HISS gives Cl on O's site in amorphous InGaZnO4 of low density (4.75 g/cm³) (at an O site originally bonded to Zn at 2.06 Å, In at 2.07 Å, In at 2.09 Å, Fermi level at the conduction band minimum, against ½Cl2 and ½O2) (remark: a learned potential made the glass; not checked against measurements; one site in one model) a formation energy in charge state +1 of 1.17 eV.
RPBE//rev-vdW-DF2 predicts that Ru(CH3NC(CH3)NCH2)(Me-amd) adsorbed on Ru(10-11) (Me-amd: N,N'-dimethylacetamidinate) (remark: the same calculation in rev-vdW-DF2 missed its lab check) has a ΔE_form (ref. Ru(s), CH4(g), NH3(g), H2(g)) of 10.66 eV.
r²SCAN+rVV10//rev-vdW-DF2 gives Rh(C2H5)(CO)2 on Rh(111) (remark: the same calculation in rev-vdW-DF2 missed its lab check; the slab's lower magnetic state isn't used) a ΔE_form (ref. Rh(s), CH4(g), H2O(g), H2(g)) of 3.54 eV.
optB88-vdW//rev-vdW-DF2 predicts that adsorbed cyclo-C(CH3)CH2CHCHCHCH on the (110) surface of molybdenum (remark: the same calculation in rev-vdW-DF2 missed its lab check) has a formation energy referenced to gas-phase CH4 and H2 of 4.69 eV.
RPBE//rev-vdW-DF2 predicts that SiH3SiHSiH3 adspecies on the Si termination of CoSi2(111) (remark: the same calculation in rev-vdW-DF2 missed its lab check; a bond is so stretched that an adsorbate may be little more than its pieces; some starts fell apart, so it may be short-lived) has a formation energy referenced to gas-phase SiH4 and H2 of -0.50 eV.